DFT results

N2O adsorbed on Ru(0001) precovered with 1.3 hfac per nm², 1.59 nm² cell, hfac: hexafluoroacetylacetonate; rev-vdW-DF2; shortest bond from adsorbate N to surface Ru 1.99 Å; shortest bond from adsorbate O to surface Ru 2.09 Å; N-N bond length within the adsorbate 1.38 Å; N-O bond length within the adsorbate 1.37 Å